Simulation summary

Formula & Symmetry & Case & Theory & Remark & Specific surface energy [J/m²] \\
\hline
Ti$_8$Zn(001) surface & I4/mmm, no. 139 & t$_{film}$ = 5.9 Å & BEEF-vdW & doubtful: it includes the strain energy of another functional's geometry & 1.8 \\
Ti$_6$GaN(11-20) surface & R-3, no. 148 & t$_{film}$ = 3.8 Å & HSE06 & doubtful: it includes the strain energy of another functional's geometry & 2.3 \\